Computed values

Calculations on the (100) surface plane of WMoSi4 [C2/m] (3.9 Å thick film) with GGA-PBE (remark: doubtful: it includes the strain energy of another functional's geometry) yield a surface energy of 2.48 J/m2.

With r²SCAN, we obtain for the (010) surface plane of CaSb2 [P2_1/m] (8.6 Å thick film) a surface energy of 0.53 J/m2.

With GGA-PBEsol, we obtain for the (110) surface of BaMnAu2 [P4/mmm] (4.9 Å film) a surface energy of 0.50 J/m2.

Calculations on the (110) surface plane of PtNiSi [F-43m] (9.7 Å thick film) with GGA-PBEsol yield a surface energy of 1.74 J/m2.

With MACE-MPA-0+D3(BJ) (machine-learned potential), we obtain for the (100) surface plane of BaZrO3 [I4/mcm] (9.0 Å thick film) a surface energy of 1.38 J/m2.

With WC, we obtain for the (111) surface plane of face-centered cubic Ag (4.7 Å thick film) (remark: doubtful: it includes the strain energy of another functional's geometry) a surface energy of 0.99 J/m2. Measurements on Ag (Fm-3m) find a mean surface energy of 1.14 J/m² (crystal-vapour).

Calculations on the (11-20) surface plane of PbCdTe2 [R-3m] (4.4 Å thick film) with GGA-PBEsol yield a surface energy of 0.20 J/m2.

With PET-MAD-S 1.6 (machine-learned potential), we obtain for the (100) surface of ZrCuSiAs [P4/nmm] (5.5 Å film) a surface energy of 1.84 J/m2.

Calculations on the (11-20) surface plane of CaCd2As2 [P-3m1] (6.6 Å thick film) with GGA-PBEsol yield a surface energy of 0.76 J/m2.

With LDA, we obtain for the (10-10) surface of BaTl2 [P63/mmc] (9.1 Å film) (remark: doubtful: it includes the strain energy of another functional's geometry) a surface energy of 0.98 J/m2.

With GGA-PBEsol, we obtain for the (100) surface plane of umangite (Cu3Se2) (6.2 Å thick film) a surface energy of 1.15 J/m2.

With revPBE, we obtain for the (0001) surface plane of NiSi2 [P-3m1] (15.9 Å thick film) (remark: doubtful: it includes the strain energy of another functional's geometry) a surface energy of 1.25 J/m2.